Calculated properties

An O atom (bonded to 1 In and 3 Zn; 3.51 Å from the defect) at an O vacancy holding one H (charge -1; as H on metal; the missing O was bonded to 1 Ga and 3 Zn; nearest metals Zn at 2.0 Å, Ga at 2.0 Å, In at 2.1 Å, Zn at 2.8 Å and Ga at 2.9 Å) in amorphous InGaZnO4 (cooled at 3 K/ps) was studied in r²SCAN (remark: such values missed their lab check; a learned potential made the glass; metals trap two of the electrons, and in HSE06 such forms are almost never as stable as charge +1), where its ¹⁷O NMR quadrupolar coupling parameter C_Q equals 3.99 MHz and its electric-field-gradient (EFG) asymmetry η equals 0.57.